Calculated properties

crystal  symmetry  system  functional  remark  total magnetization of the cell [μB]  maximum local spin moment [μB]
cubic YGa3N4  P-43m  point defect Cd_Y, 1 in 4  PBEsol  -  1  0.131
KO3Cl phase II  R3m  point defect V_Cl^{×}, 45-atom cell  vdW-DF  -  1  0.377
GeSi2N4  Cc  neutral Si vacancy (site 1 of 2), 28-atom cell  PBE  -  4  0.467
monoclinic potassium chloroaurate  P21/c  point defect Au_i^{×}, 24-atom cell  MS2  doubtful  1  0.424
Sn3GeO8  R-3  neutral Sn vacancy, 24-atom cell  PBE  -  4  0.386
monoclinic cobalt(II) metavanadate  C2/m  point defect v_V^{×}, 27-atom cell  PBEsol  -  10  2.418
NaMnSb  P4/nmm  neutral Mn vacancy, 24-atom cell  MS2  -  3  3.862
HfTi3O8  P2/m  N substituting for O (site 1 of 4), 12.5% N  PBEsol  -  1  0.484